At the DFT (r2SCAN) level, trigonal Li2TiF6 (lithium hexafluorotitanate) (P-31m) shows a mass per unit volume of 3.249 g/cm³, a ⟨dNN⟩ of 1.909 Å, a unit-cell edge length a of 4.841 Å, a lattice constant c of 4.425 Å and a mean bond length between the Ti site and its 6 nearest neighbours of 1.884 Å. In the lab, it shows a = 4.88, c = 4.55 Å (Li2ZrF6 type, high-pressure phase).

According to DFT (r2SCAN), CoPt5 (P4/mmm) has a mean density of states in a window of roughly ±0.2 eV centred on EF of 1.123 states/eV per atom, a spin polarization near the Fermi level of -27.08 % and a largest atomic spin magnetic moment of 2.251 μ_B.